Computed values

When NbCoCuAl (space group F-43m, no. 216) is calculated with r2SCAN meta-GGA, the lightness in the CIE L*a*b* color space is 77, the a* is 4, the CIELAB yellow-blue coordinate b* is 3 and the C*_ab is 5.

We ran r2SCAN+U on ZrMoO4 (space group C2/m) and found that its compression modulus is 222 GPa.

We ran r2SCAN+rVV10 on InZrSe2 (space group P-3m1) and found that its lightness in the CIE L*a*b* color space is 69, its a* is -8, its CIELAB yellow-blue coordinate b* is 6 and its C*_ab is 10.

When Zr3Co8Al (space group P3m1, no. 156) is calculated with r2SCAN meta-GGA, the largest spin magnetic moment in an atom-centered sphere is 1.71 μB.

We ran r2SCAN+rVV10 on BaHf4Se8 (space group R-3m, no. 166) and found that its lightness in the CIE L*a*b* color space is 62, its a* is -10, its CIELAB yellow-blue coordinate b* is -3 and its C*_ab is 10.

We ran r2SCAN meta-GGA on Cs2Cr2UO9(NO3)2 (space group P-1, no. 2) and found that its mean atoms-in-molecules (AIM) charge on Cs is 0.94 e, its mean atoms-in-molecules (AIM) charge on Cr is 2.18 e, its mean atoms-in-molecules (AIM) charge on U is 3.07 e, its mean atoms-in-molecules (AIM) charge on N is 0.90 e and its mean atoms-in-molecules (AIM) charge on O is -0.74 e.

We ran r2SCAN meta-GGA on Pd4Zn3In (space group R-3m) and found that its number of electrons in occupied 5p states per In atom is 2.5 and its band center ε_5p − E_F of occupied In states is -3.68 eV.

We ran r2SCAN shifted to the HSE06 gap + SOC on AgPb2Cl5 (space group C2/c, no. 15) and found that its direct absorption onset at α = 1 μm⁻¹ is 3.16 eV, its calculated absorption onset relative to the band gap is 0.27 eV, its direct absorption onset at α = 10 μm⁻¹ is 4.13 eV, its direct optical absorption coefficient α at λ = 589 nm is 0.00 per μm and its ideal solar cell efficiency for a 0.5 μm thick absorber with direct absorption only is 3.4 %.

We ran r2SCAN+rVV10 shifted to the HSE06 gap on C12H24CaCl2N6O7 (space group C2, no. 5) and found that its RI at 589 nm (55° from the c axis) is 1.57, its refractive index along the b axis at 589 nm is 1.68 and its 589 nm refractive index along an indicatrix axis inclined at 29° to a is 1.71.

When C26H32B2N2P2 (space group P-1, no. 2) is calculated with r2SCAN+rVV10, the nearest-neighbour C–H distance is 1.08 angstrom, the nearest-neighbour H–B distance is 1.21 angstrom, the nearest-neighbour C–N distance is 1.33 angstrom, the minimum C–C interatomic distance is 1.39 angstrom and the nearest-neighbour C–P distance is 1.81 angstrom.

When Cs4TlMn3Br12 (space group Im-3m) is calculated with HSE06 hybrid DFT, the size of the largest magnetic moment inside any manganese atomic sphere is 4.44 μB and the size of the largest magnetic moment inside any thallium atomic sphere is 0.21 μB.

We ran HSE06 hybrid DFT on Sc4AuC2Sb (space group P-6m2, no. 187) and found that its size of the largest magnetic moment inside any scandium atomic sphere is 0.12 μB.

When Ti2SnC MAX phase is calculated with r2SCAN meta-GGA, the mean interband ε″ (800–2500 nm) is 26.

We ran r2SCAN+rVV10 on Na3CuCl6 (space group R-3m, no. 166) and found that its formation energy is -1.47 eV/atom.

We ran r2SCAN meta-GGA on Cs3AcNb2O8 (space group P-3m1, no. 164) and found that its energy separation ΔE to the next valence band is 0.00 eV.

When Ga4AlSb5 (space group R3m, no. 160) is calculated with r2SCAN+rVV10 shifted to the HSE06 gap, the static refractive index n(0) is 3.58, the high-frequency dielectric constant is 12.8, the real refractive index (589 nm) is 4.60, the Δn(λ → ∞) is 0.019, the optical anisotropy Δn (589 nm) is 0.043 and the direct absorption onset at α = 1 μm⁻¹ is 1.05 eV.

When Li2H4TeO6 (space group C2/c, no. 15) is calculated with r2SCAN+rVV10, the effective mass m_n* for electrons 10° away from the c axis is 0.54 mₑ, the electron effective mass at 10° from the normal to the bc plane is 0.57 mₑ and the electron effective mass along the b axis is 0.58 mₑ.

We ran HSE06 hybrid DFT on Cs2YPuO6 (space group Fm-3m, no. 225) and found that its calculated E_g^dir is 2.92 eV.

We ran r2SCAN meta-GGA on Rb2Rh(IO3)6 (space group R-3, no. 148) and found that its ΔE to next VB (same spin) is 0.00 eV.

We ran HSE06 hybrid DFT on BaNbF6 (space group R-3m, no. 166) and found that its size of the largest magnetic moment inside any niobium atomic sphere is 0.49 μB.

When Co4NiPt4 (space group I4/mmm, no. 139) is calculated with r2SCAN meta-GGA, the saturation magnetization is 1.02 T and the spin polarisation at the Fermi level is -50 %.

When Ga2Te2S (space group Imm2, no. 44) is calculated with r2SCAN+rVV10, the distance to the convex hull is 35 meV/atom, the E_coh per atom is 3.33 eV/atom, the volumetric mass density is 5.01 g/cm³ and the ΔE_f with SOC is -0.495 eV/atom.

We ran r2SCAN meta-GGA on Tl2BaMo2O8 (space group R-3m, no. 166) and found that its in-plane electron effective mass m*_ab is 2.6 mₑ and its m_e* along c is 2.5 mₑ.

We ran HSE06 hybrid DFT on Pd2AlBi (space group P4/mmm) and found that its calculated electronic band gap is 0.00 eV.

When Sr3PdAs4 (space group Immm, no. 71) is calculated with r2SCAN+rVV10, the single-crystal elastic constant C11 is 87.1 GPa, the single-crystal elastic constant C12 is 27.4 GPa, the single-crystal elastic constant C13 is 29.0 GPa, the single-crystal elastic constant C22 is 117 GPa, the single-crystal elastic constant C23 is 48.3 GPa and the single-crystal elastic constant C33 is 93.8 GPa.

We ran r2SCAN meta-GGA on MnCoSi2 (space group P21, no. 4) and found that its resistivity × MFP, worst axis is 64.5 ×10⁻¹⁶ Ω m² and its current spin polarization is -21 %.

We ran r2SCAN+rVV10 on C14H26CdN2O12 (space group P-1, no. 2) and found that its energy separation ΔE to the next valence band is 0.00 eV.

We ran r2SCAN meta-GGA on PdAgZn4 (space group C2/m, no. 12) (remark: metallic, and in good metals electrons carry most of the heat) and found that its bulk modulus divided by modulus of rigidity is 3.90, its compressional wave velocity is 4.15 km s⁻¹, its transverse speed of sound is 1.82 km s⁻¹, its Debye sound velocity v_D is 2.05 km s⁻¹, its Debye temperature is 251 K and its minimum phonon thermal conductivity is 0.73 W/(m·K).

When Sr2GaBiSb (space group Pmmn) is calculated with r2SCAN+rVV10, the real dielectric function ε_1(633 nm) is 8.0 and the imaginary part of the dielectric constant at a wavelength of 633 nm is 11.

When Sc3PtGaAl2Ge2 (space group Amm2, no. 38) is calculated with r2SCAN meta-GGA, the Ge 4p PDOS at E_F (states/eV/Ge atom) is 0.15.

We ran r2SCAN meta-GGA on SrCuGaF6 (space group C2) and found that its compression modulus is 58 GPa.

When CsI2Br (space group Pnma, no. 62) is calculated with r2SCAN+rVV10, the slope of E_g versus pressure is -29.2 meV/GPa, the calculated dE_g/d ln V is 0.35 eV, the calculated a_V (lowest direct gap) is 0.34 eV and the bulk modulus of elasticity is 11.9 GPa.